Simulation summary

formula  symmetry  theory  calculated electronic band gap [eV]
rhombohedral Ti2MnS4  R3m  DFT-r2SCAN  0.0
trigonal RbGeSbBr6  P312  DFT-HSE06  3.4